{"compound": "SiH2Cl2 adsorbed on bare TiC(100)", "system": "coverage 0.82 per nm², intact", "method": "r²SCAN+rVV10", "remark": "this method missed its lab check; at best metastable, as a reacted form is lower in r2SCAN+rVV10", "adsorbate binding energy Eb (more negative = stronger binding) [eV]": -1.47}
{"compound": "NO adsorbed on Ru(0001) precovered with 0.6 cymene per nm²", "system": "1.59 nm² cell, cymene: p-cymene", "method": "rev-vdW-DF2", "remark": "this method missed its lab check on clean surfaces", "adsorption energy ΔE_ads (exothermic negative) [eV]": -2.98}
{"compound": "WCl5 adsorbate on a tetragonal WSi2(112) slab with Si termination and a pre-existing Cl adlayer of 6.4 atoms nm⁻²", "system": "1.24 nm² cell", "method": "r²SCAN+rVV10//rev-vdW-DF2", "remark": "the same calculation in rev-vdW-DF2 missed its lab check on clean surfaces; the surface itself rearranges; the layer has a lower arrangement that the search missed; may include a further rebuilding of the surface", "adsorption energy ΔE_ads (exothermic negative) [eV]": -0.67}
{"compound": "Si2H6 adsorbate on Si(111) with a complete Si–CH3 termination layer", "system": "coverage 0.87 per nm², intact", "method": "rev-vdW-DF2//r²SCAN+rVV10", "remark": "not checked against measurements", "adsorbate binding energy Eb (more negative = stronger binding) [eV]": -0.22}